{"compound": "V_O + 2 H near the a-Hf0.5Zr0.5O2/a-SiO2 interface", "system": "1.2 Å into the amorphous Hf0.5Zr0.5O2 from interface 1", "method": "DFT-HSE06", "remark": "one site in one model; a nearby site is lower; a lower state of another sort isn't counted; a lower structure may be missing; the passivant doesn't stay bonded at the defect; its depth differs with its charge; not checked against measurements", "EB (bound if positive) relative to 2 separate interstitial H atoms at 4.5 Å in a-Hf0.5Zr0.5O2, for EF = E_VBM(a-Hf0.5Zr0.5O2) [eV]": -2.17}